{"compound": "PbSiGe2", "space_group": "Pmm2, No. 25", "system": "+1.5% biaxial strain in the (001) plane, other dimensions held", "method": "PET-OMat-S (machine-learned potential)", "energy relative to the unstrained cell [meV/atom]": 4.188, "mean in-plane stress, positive in tension [GPa]": 1.565}
{"compound": "alpha-quartz GeO2", "system": "-3% uniaxial strain along [0001]", "method": "PBEsol", "energy relative to the unstrained cell [meV/atom]": 3.621, "uniaxial stress, positive in tension [GPa]": -2.814}
{"compound": "FeCo4Pt", "space_group": "P6/mmm, No. 191", "system": "+1.5% shear strain between [0001] and [11-20]", "method": "EAM (force field)", "energy relative to the unstrained cell [meV/atom]": 0.264, "shear stress [GPa]": 0.486}
{"compound": "UNi4Al", "space_group": "F-43m, No. 216", "system": "+2% biaxial strain in the (001) plane", "method": "BEEF-vdW", "energy relative to the unstrained cell [meV/atom]": 6.245, "mean in-plane stress, positive in tension [GPa]": 3.550}
{"compound": "Sn5CdTe6", "space_group": "C2/m, No. 12", "system": "+1% uniaxial strain along [010]", "method": "r2SCAN", "energy relative to the unstrained cell [meV/atom]": 0.472, "uniaxial stress, positive in tension [GPa]": 0.499}
{"compound": "C14H12N2O4", "space_group": "P-1, No. 2", "system": "+1.6% biaxial strain in the (001) plane, other dimensions held", "method": "r²SCAN+rVV10", "energy relative to the unstrained cell [meV/atom]": 0.777, "mean in-plane stress, positive in tension [GPa]": 0.864}
{"compound": "Ti4Mn3Fe", "space_group": "P4/mmm, No. 123", "system": "+1% biaxial strain in the (100) plane", "method": "PET-OMat-S (machine-learned potential)", "energy relative to the unstrained cell [meV/atom]": 2.498, "mean in-plane stress, positive in tension [GPa]": 2.975}
{"compound": "Pd2AuMg", "space_group": "P42/mmc, No. 131", "system": "+1.5% uniaxial strain along [110], other dimensions held", "method": "EAM (force field)", "energy relative to the unstrained cell [meV/atom]": 2.240, "uniaxial stress, positive in tension [GPa]": 2.751}
{"compound": "keatite (SiO2)", "system": "+1.5% uniaxial strain along [001], other dimensions held", "method": "CHGNet 0.3.0 (machine-learned potential)", "energy relative to the unstrained cell [meV/atom]": 0.888, "uniaxial stress, positive in tension [GPa]": 1.399}
{"compound": "Mn4Ru8SbAs3", "space_group": "Pm-3m", "system": "-2.25% uniaxial strain along [001], other dimensions held", "method": "PET-OMat-S (machine-learned potential)", "energy relative to the unstrained cell [meV/atom]": 6.490, "uniaxial stress, positive in tension [GPa]": -6.649}
{"compound": "SiSe2", "space_group": "P-3m1", "system": "-3% uniaxial strain along [11-20], other dimensions held", "method": "r²SCAN+D3(BJ)", "energy relative to the unstrained cell [meV/atom]": 11.46, "uniaxial stress, positive in tension [GPa]": -5.886}
{"compound": "Ga4SnSb2Te", "space_group": "Fmm2, No. 42", "system": "+1.6% biaxial strain in the (001) plane", "method": "PBEsol", "energy relative to the unstrained cell [meV/atom]": 3.364, "mean in-plane stress, positive in tension [GPa]": 1.135}
{"compound": "BaSrZr2O6", "space_group": "Imm2", "system": "+1% uniaxial strain along [100]", "method": "r2SCAN", "energy relative to the unstrained cell [meV/atom]": 0.949, "uniaxial stress, positive in tension [GPa]": 2.313}
{"compound": "WRu3CoSi5", "space_group": "P4mm, No. 99", "system": "-2.4% biaxial strain in the (001) plane", "method": "PET-OMat-S (machine-learned potential)", "energy relative to the unstrained cell [meV/atom]": 19.16, "mean in-plane stress, positive in tension [GPa]": -10.35}
{"compound": "Pt5Cu2Al7", "space_group": "Cmmm, No. 65", "system": "-2.4% biaxial strain in the (001) plane, other dimensions held", "method": "PBEsol", "remark": "doubtful", "energy relative to the unstrained cell [meV/atom]": 21.28}
{"compound": "TaAs", "space_group": "I41md, No. 109", "system": "+2% uniaxial strain along [100]", "method": "HSE06", "energy relative to the unstrained cell [meV/atom]": 4.720, "uniaxial stress, positive in tension [GPa]": 4.487}
{"compound": "LiCdI3", "space_group": "C2/m", "system": "+0.8% uniaxial strain along [100]", "method": "rev-vdW-DF2", "energy relative to the unstrained cell [meV/atom]": 0.126, "uniaxial stress, positive in tension [GPa]": 0.137}
{"compound": "Co4P4Se3S", "space_group": "R3, No. 146", "system": "+1% biaxial strain in the (11-20) plane", "method": "PET-OMAD-S (machine-learned potential)", "energy relative to the unstrained cell [meV/atom]": 2.747, "mean in-plane stress, positive in tension [GPa]": 3.150}
{"compound": "RbCl2", "space_group": "I4/mmm", "system": "+3% biaxial strain in the (110) plane", "method": "AM05", "energy relative to the unstrained cell [meV/atom]": 4.516, "mean in-plane stress, positive in tension [GPa]": 0.619}
{"compound": "Nb5Mn4Ru", "space_group": "P4/mmm", "system": "+3% biaxial strain in the (001) plane, other dimensions held", "method": "r2SCAN", "remark": "doubtful", "energy relative to the unstrained cell [meV/atom]": 43.00}
{"compound": "LuSiO", "space_group": "R-3m", "system": "+1.12% shear strain between [11-20] and [1-100]", "method": "WC", "energy relative to the unstrained cell [meV/atom]": 0.415, "shear stress [GPa]": 0.739}
{"compound": "TaMo15", "space_group": "Pm-3m, No. 221", "system": "+1.5% biaxial strain in the (001) plane, other dimensions held", "method": "EAM (force field)", "energy relative to the unstrained cell [meV/atom]": 13.00, "mean in-plane stress, positive in tension [GPa]": 8.509}
{"compound": "SnGe3Se3Te", "space_group": "Amm2, No. 38", "system": "+1% biaxial strain in the (100) plane", "method": "SevenNet-l3i5 (machine-learned potential)", "energy relative to the unstrained cell [meV/atom]": 0.993, "mean in-plane stress, positive in tension [GPa]": 0.611}
{"compound": "spinel MgTi2O4", "system": "-3.6% biaxial strain in the (111) plane", "method": "PET-OMat-S (machine-learned potential)", "energy relative to the unstrained cell [meV/atom]": 22.35, "mean in-plane stress, positive in tension [GPa]": -9.049}